Computed values

Formula & Symmetry & Case & Method & Strain energy (at 1% tensile strain) [meV/atom] & Strain energy (at 2.5% tensile strain) [meV/atom] & Strain energy (at 5% tensile strain) [meV/atom] & Strain energy (at 7.5% tensile strain) [meV/atom] & Strain energy (at 10% tensile strain) [meV/atom] & Strain energy (at 12.5% tensile strain) [meV/atom] \\
\hline
Al₃Sc & Pm3̄m, #221 & L1_2 structure, uniaxial tension along [211], all other stress components relaxed & r²SCAN & 1.0 & 6.1 & 22.7 & 46.9 & 75.5 & 106.6 \\